Crystal, Symmetry, Functional, Remark, E_f [eV/atom]
Mn₂PtPd intermetallic, "P4/mmm, No. 123", DFT-PBE, not the ground state; doubtful, -0.27